Pd₁₃S₂ (space group P-1) | DFT-r2SCAN | plasma frequency 2.56 eV | rms Fermi velocity 2.59 ×10⁵ m/s | resistivity times mean free path 20.6 ×10⁻¹⁶ Ω m² | lowest plasma frequency 2.42 eV | highest plasma frequency 2.77 eV | resistivity times mean free path along best axis 17.9 ×10⁻¹⁶ Ω m²
Sr2Ag6GaAl (space group C2/m) | DFT-r2SCAN | plasma frequency 3.75 eV | rms Fermi velocity 6.37 ×10⁵ m/s | resistivity times mean free path 23.4 ×10⁻¹⁶ Ω m² | lowest plasma frequency 3.63 eV | highest plasma frequency 3.86 eV | resistivity times mean free path along best axis 21.6 ×10⁻¹⁶ Ω m²
LaSc₂Pd (space group P4/mmm) | DFT-r2SCAN | plasma frequency 3.49 eV | rms Fermi velocity 4.66 ×10⁵ m/s | resistivity times mean free path 19.4 ×10⁻¹⁶ Ω m² | lowest plasma frequency 1.92 eV | highest plasma frequency 4.06 eV | resistivity times mean free path along best axis 14.6 ×10⁻¹⁶ Ω m²
MgCo₂Ge (space group Fm-3m) | DFT-r2SCAN | plasma frequency 4.02 eV | rms Fermi velocity 6.02 ×10⁵ m/s | resistivity times mean free path 18.8 ×10⁻¹⁶ Ω m²
Ir2ZnGe (space group P4/mmm) | DFT-r2SCAN | plasma frequency 4.83 eV | rms Fermi velocity 6.19 ×10⁵ m/s | resistivity times mean free path 17.9 ×10⁻¹⁶ Ω m² | lowest plasma frequency 4.35 eV | highest plasma frequency 5.05 eV | resistivity times mean free path along best axis 15.9 ×10⁻¹⁶ Ω m²
ScCu₈In₃ (space group R3m) | DFT-r2SCAN | plasma frequency 3.90 eV | rms Fermi velocity 6.89 ×10⁵ m/s | resistivity times mean free path 23.2 ×10⁻¹⁶ Ω m² | lowest plasma frequency 3.63 eV | highest plasma frequency 4.03 eV | resistivity times mean free path along best axis 22.1 ×10⁻¹⁶ Ω m²
Ba₄SnTeI₂ (space group P2/m) | r2SCAN+rVV10 | plasma frequency 0.47 eV | rms Fermi velocity 1.90 ×10⁵ m/s | resistivity times mean free path 472 ×10⁻¹⁶ Ω m² | lowest plasma frequency 0.37 eV | highest plasma frequency 0.60 eV | resistivity times mean free path along best axis 276 ×10⁻¹⁶ Ω m²
LaCo₂Ge₂ (space group P4/nmm) | DFT-r2SCAN | plasma frequency 2.76 eV | rms Fermi velocity 2.61 ×10⁵ m/s | resistivity times mean free path 18.5 ×10⁻¹⁶ Ω m² | lowest plasma frequency 1.89 eV | highest plasma frequency 3.10 eV | resistivity times mean free path along best axis 15.2 ×10⁻¹⁶ Ω m²